First-principles data

At the r²SCAN+rVV10 with HSE06 band edges level, cubic LaPt2 (110)/cubic BP (110) (remark: this method failed a lab check: a barrier's change between two metals on one substrate) shows a Schottky barrier to the conduction band of 1.29 eV and a Schottky barrier to the valence band of 0.656 eV.

At the r²SCAN level, Mg2GeS4 (Pnma) shows an elastic shear modulus of 32 GPa and a Young's modulus of elasticity of 81 GPa.

At the HSE06 + SOC level, the interface of Sn0.0625Ge0.9375 with Ge0.3125Si0.6875 grown on Si0.5Ge0.5(001) shows a conduction-band offset (second layer minus the first layer) of -0.352 eV, a valence-band offset (first layer minus the second layer) of 0.766 eV, a calculated bandgap of the first layer of 0.479 eV and a calculated bandgap of the second layer of 0.893 eV.

According to r²SCAN+rVV10, bcc Cr (100) grown on cubic SrS (100) has a shortest interatomic distance across the interface of 3.47 Å and an interface dipole Δ of 1.50 eV.

According to r²SCAN+rVV10, a film of Ru (0001) on zircon-type ZrSiO4 (101) (remark: this method failed a lab check: a work of adhesion's change between two substrates) has a work of separation of 1.35 J/m^2, a work of adhesion Wad (at most 2γ_metal) of 1.35 J/m^2 and a contact angle (CA) of 126 deg.

According to r²SCAN, SnInPt3 (R-3m) has a net magnetization of 0.00 μ_B/atom.

According to r²SCAN+rVV10, rock-salt LiF (100) grown on tetragonal AlInAs2 (112) [zincblende (110)] has a work of separation of 0.351 J/m^2, a shortest interatomic distance across the interface of 1.80 Å and an interface dipole Δ of -1.99 eV.

According to r²SCAN+rVV10, cubic RbF (100) grown on tetragonal K2MgH4 (001) has a work of separation of 0.454 J/m^2, a shortest interatomic distance across the interface of 2.73 Å and an interface dipole Δ of -0.577 eV.

According to r²SCAN+rVV10, a film of V (110) on orthorhombic perovskite-type YAlO3 (001) (remark: this method failed a lab check: a work of adhesion's change between two substrates) has a work of separation of 2.57 J/m^2, a work of adhesion Wad (at most 2γ_metal) of 2.57 J/m^2 and a contact angle (CA) of 96.9 deg.

At the r²SCAN+rVV10 with HSE06 band edges level, Fm-3m CaF2(110) on Pbam Ca2SnO4(101), fit 2 shows a valence-band offset (film minus the substrate) of -2.51 eV and a conduction-band offset (film minus the substrate) of 2.51 eV.

According to r²SCAN, AlInN2 (Pna21) has a volume of 12.7 Å³/atom.

According to r²SCAN+rVV10, tetragonal MgF2 (110) grown on tetragonal LuPO4 (100) has a work of separation of 0.570 J/m^2, a shortest interatomic distance across the interface of 2.16 Å and an interface dipole Δ of 0.568 eV.